Simulation summary

According to r2SCAN+rVV10 shifted to the HSE06 gap, LuBr2Cl (C2) has a n(0) of 1.84, a clamped-ion dielectric permittivity ε(∞) of 3.40, a real refractive index (589 nm) of 1.88, a long-wavelength birefringence of 0.033, an optical anisotropy Δn (589 nm) of 0.037 and an Abbe coefficient of 33.

According to r2SCAN+U shifted to the HSE06 gap, GaVF6 (R-3) has a n(0) of 1.50, a clamped-ion dielectric permittivity ε(∞) of 2.26, a real refractive index (589 nm) of 1.52, a long-wavelength birefringence of 0.000, an optical anisotropy Δn (589 nm) of 0.000 and an Abbe coefficient of 69.

At the r2SCAN+U shifted to the HSE06 gap level, Ge3MoF9 (Cc) shows a n(0) of 1.65, a clamped-ion dielectric permittivity ε(∞) of 2.73, a real refractive index (589 nm) of 1.69, a long-wavelength birefringence of 0.028, an optical anisotropy Δn (589 nm) of 0.032 and an Abbe coefficient of 26.

At the r2SCAN+U+rVV10 shifted to the HSE06 gap level, KCu2MoCl8 (P-1) shows a n(0) of 2.38, a clamped-ion dielectric permittivity ε(∞) of 5.68, a real refractive index (589 nm) of 1.81, a long-wavelength birefringence of 0.459, an optical anisotropy Δn (589 nm) of 0.339 and a direct absorption edge (α = 1 μm⁻¹) of 0.69 eV.

At the r2SCAN shifted to the HSE06 gap level, aluminium niobate (I4_1md) shows a n(0) of 2.15, a clamped-ion dielectric permittivity ε(∞) of 4.61, a real refractive index (589 nm) of 2.21, a long-wavelength birefringence of 0.081, an optical anisotropy Δn (589 nm) of 0.080 and an Abbe coefficient of 25.

According to r2SCAN+rVV10 shifted to the HSE06 gap, InAl2Cl8 (C2/m) has a n(0) of 1.87, a clamped-ion dielectric permittivity ε(∞) of 3.51, a real refractive index (589 nm) of 1.76, a long-wavelength birefringence of 0.185, an optical anisotropy Δn (589 nm) of 0.083 and a direct absorption edge (α = 1 μm⁻¹) of 1.21 eV.

According to r2SCAN shifted to the HSE06 gap, CuMg2TeO6 (P1) has a n(0) of 1.87, a clamped-ion dielectric permittivity ε(∞) of 3.48, a real refractive index (589 nm) of 1.90, a long-wavelength birefringence of 0.073, an optical anisotropy Δn (589 nm) of 0.087 and an Abbe coefficient of 32.

According to r2SCAN+rVV10 shifted to the HSE06 gap, C8H16Br2S2Se (C2/c) has a n(0) of 2.01, a clamped-ion dielectric permittivity ε(∞) of 4.06, a real refractive index (589 nm) of 2.13, a long-wavelength birefringence of 0.381, an optical anisotropy Δn (589 nm) of 0.501 and an Abbe coefficient of 11.

At the r2SCAN shifted to the HSE06 gap level, kaliochalcite (KCu2H3S2O10) shows a n(0) of 1.66, a clamped-ion dielectric permittivity ε(∞) of 2.77, a real refractive index (589 nm) of 1.69, a long-wavelength birefringence of 0.115, an optical anisotropy Δn (589 nm) of 0.131 and an Abbe coefficient of 41.

According to r2SCAN shifted to the HSE06 gap, DyBi2O4Br (P4/mmm) has a n(0) of 2.27, a clamped-ion dielectric permittivity ε(∞) of 5.17, a real refractive index (589 nm) of 2.37, a long-wavelength birefringence of 0.093, an optical anisotropy Δn (589 nm) of 0.096 and a direct absorption edge (α = 1 μm⁻¹) of 3.06 eV.

At the r2SCAN+rVV10 shifted to the HSE06 gap level, C10H10ClN3O2S (Cc) shows a n(0) of 1.76, a clamped-ion dielectric permittivity ε(∞) of 3.10, a real refractive index (589 nm) of 1.80, a long-wavelength birefringence of 0.301, an optical anisotropy Δn (589 nm) of 0.345 and an Abbe coefficient of 25.

According to r2SCAN+rVV10 shifted to the HSE06 gap, C2H6KN4O4P (Fdd2) has a n(0) of 1.63, a clamped-ion dielectric permittivity ε(∞) of 2.65, a real refractive index (589 nm) of 1.64, a long-wavelength birefringence of 0.108, an optical anisotropy Δn (589 nm) of 0.114 and an Abbe coefficient of 56.

According to r2SCAN+rVV10 shifted to the HSE06 gap, CPO2NF2 (I-4) has a n(0) of 1.53, a clamped-ion dielectric permittivity ε(∞) of 2.33, a real refractive index (589 nm) of 1.54, a long-wavelength birefringence of 0.183, an optical anisotropy Δn (589 nm) of 0.193 and an Abbe coefficient of 60.

According to r2SCAN shifted to the HSE06 gap, CaMgZnF6 (P-31c) has a n(0) of 1.42, a clamped-ion dielectric permittivity ε(∞) of 2.02, a real refractive index (589 nm) of 1.43, a long-wavelength birefringence of 0.010, an optical anisotropy Δn (589 nm) of 0.010 and an Abbe coefficient of 110.

At the r2SCAN shifted to the HSE06 gap level, Cu6GeMoS8 (F-43m) shows a n(0) of 3.88, a clamped-ion dielectric permittivity ε(∞) of 15.0, a real refractive index (589 nm) of 3.14, a direct absorption edge (α = 1 μm⁻¹) of 0.88 eV, a theoretical blueshift of the absorption onset from the bandgap of 0.25 eV and a direct absorption edge (α = 10 μm⁻¹) of 1.19 eV.

According to r2SCAN+rVV10 shifted to the HSE06 gap, POF (Pna2_1) has a n(0) of 1.63, a clamped-ion dielectric permittivity ε(∞) of 2.67, a real refractive index (589 nm) of 1.66, a long-wavelength birefringence of 0.110, an optical anisotropy Δn (589 nm) of 0.127 and an Abbe coefficient of 33.

At the r2SCAN shifted to the HSE06 gap level, Pb2HgF6 (Immm) shows a n(0) of 1.80, a clamped-ion dielectric permittivity ε(∞) of 3.25, a real refractive index (589 nm) of 1.84, a long-wavelength birefringence of 0.018, an optical anisotropy Δn (589 nm) of 0.022 and an Abbe coefficient of 31.

According to r2SCAN shifted to the HSE06 gap, Ag3Zn2F8 (C2/m) has a n(0) of 2.37, a clamped-ion dielectric permittivity ε(∞) of 5.60, a real refractive index (589 nm) of 1.59, a long-wavelength birefringence of 1.518, an optical anisotropy Δn (589 nm) of 0.422 and a direct absorption edge (α = 1 μm⁻¹) of 0.77 eV.

According to r2SCAN shifted to the HSE06 gap, YAgW2O8 (C2/m) has a n(0) of 2.14, a clamped-ion dielectric permittivity ε(∞) of 4.57, a real refractive index (589 nm) of 2.19, a long-wavelength birefringence of 0.041, an optical anisotropy Δn (589 nm) of 0.048 and an Abbe coefficient of 29.

At the r2SCAN shifted to the HSE06 gap level, K4Au3I (R-3m) shows a n(0) of 2.36, a clamped-ion dielectric permittivity ε(∞) of 5.59, a real refractive index (589 nm) of 2.72, a long-wavelength birefringence of 0.015, an optical anisotropy Δn (589 nm) of 0.041 and a direct absorption edge (α = 1 μm⁻¹) of 2.44 eV.

According to r2SCAN+rVV10 shifted to the HSE06 gap, K2La2SnS6 (C2/m) has a n(0) of 2.21, a clamped-ion dielectric permittivity ε(∞) of 4.88, a real refractive index (589 nm) of 2.38, a long-wavelength birefringence of 0.183, an optical anisotropy Δn (589 nm) of 0.284 and a direct absorption edge (α = 1 μm⁻¹) of 2.63 eV.

At the r2SCAN+rVV10 shifted to the HSE06 gap level, barium selenide (R3m) shows a n(0) of 2.20, a clamped-ion dielectric permittivity ε(∞) of 4.83, a real refractive index (589 nm) of 2.32, a long-wavelength birefringence of 0.067, an optical anisotropy Δn (589 nm) of 0.091 and an Abbe coefficient of 12. Measurements on BaSe (B1, Fm-3m) find a refractive index of 2.268 (at 589 nm). Measurements on BaSe (rock-salt, Fm-3m) find an electronic permittivity of 4.9.

According to r2SCAN+U shifted to the HSE06 gap, Rb2NiSnF6 (Fm-3m) has a n(0) of 1.66, a clamped-ion dielectric permittivity ε(∞) of 2.75, a real refractive index (589 nm) of 1.69, an Abbe coefficient of 25, a direct absorption edge (α = 1 μm⁻¹) of 4.63 eV and a theoretical blueshift of the absorption onset from the bandgap of 0.18 eV.

At the r2SCAN+U shifted to the HSE06 gap level, NiIrO4 (P2/c) shows a n(0) of 3.50, a clamped-ion dielectric permittivity ε(∞) of 12.3, a real refractive index (589 nm) of 4.03, a long-wavelength birefringence of 0.125, an optical anisotropy Δn (589 nm) of 0.683 and a direct absorption edge (α = 1 μm⁻¹) of 1.27 eV.

According to r2SCAN+rVV10 shifted to the HSE06 gap, RaSrBiI (R3m) has a n(0) of 2.60, a clamped-ion dielectric permittivity ε(∞) of 6.78, a real refractive index (589 nm) of 3.00, a long-wavelength birefringence of 0.048, an optical anisotropy Δn (589 nm) of 0.042 and a direct absorption edge (α = 1 μm⁻¹) of 1.53 eV.

At the r2SCAN+rVV10 shifted to the HSE06 gap level, PbBi2Po2S2 (R-3m) shows a n(0) of 4.52, a clamped-ion dielectric permittivity ε(∞) of 20.4, a real refractive index (589 nm) of 6.08, a long-wavelength birefringence of 0.235, an optical anisotropy Δn (589 nm) of 0.991 and a direct absorption edge (α = 1 μm⁻¹) of 1.02 eV.

At the r2SCAN shifted to the HSE06 gap level, SrZnPF (P4/nmm) shows a n(0) of 2.54, a clamped-ion dielectric permittivity ε(∞) of 6.44, a real refractive index (589 nm) of 2.73, a long-wavelength birefringence of 0.226, an optical anisotropy Δn (589 nm) of 0.317 and a direct absorption edge (α = 1 μm⁻¹) of 3.25 eV.

According to r2SCAN+rVV10 shifted to the HSE06 gap, ordered K0.5Li1.5ThSe3 (C2/m) has a n(0) of 2.39, a clamped-ion dielectric permittivity ε(∞) of 5.71, a real refractive index (589 nm) of 2.56, a long-wavelength birefringence of 0.131, an optical anisotropy Δn (589 nm) of 0.161 and a direct absorption edge (α = 1 μm⁻¹) of 2.96 eV.

According to r2SCAN shifted to the HSE06 gap, BaTa(PO4)2 (C2/m) has a n(0) of 1.72, a clamped-ion dielectric permittivity ε(∞) of 2.96, a real refractive index (589 nm) of 1.76, a long-wavelength birefringence of 0.039, an optical anisotropy Δn (589 nm) of 0.076 and a direct absorption edge (α = 1 μm⁻¹) of 3.11 eV.

According to r2SCAN+rVV10 shifted to the HSE06 gap, C16H11BrCl2O2 (P-1) has a n(0) of 1.87, a clamped-ion dielectric permittivity ε(∞) of 3.48, a real refractive index (589 nm) of 1.96, a long-wavelength birefringence of 0.384, an optical anisotropy Δn (589 nm) of 0.499 and an Abbe coefficient of 10.

At the r2SCAN+rVV10 shifted to the HSE06 gap level, BaP2 (P2_1/c) shows a n(0) of 3.06, a clamped-ion dielectric permittivity ε(∞) of 9.35, a real refractive index (589 nm) of 3.65, a long-wavelength birefringence of 0.434, an optical anisotropy Δn (589 nm) of 0.476 and a direct absorption edge (α = 1 μm⁻¹) of 1.51 eV.

According to r2SCAN+U shifted to the HSE06 gap, Cu2Mn2O7 (Fdd2) has a n(0) of 2.61, a clamped-ion dielectric permittivity ε(∞) of 6.81, a real refractive index (589 nm) of 2.97, a long-wavelength birefringence of 0.134, an optical anisotropy Δn (589 nm) of 0.200 and a direct absorption edge (α = 1 μm⁻¹) of 2.48 eV.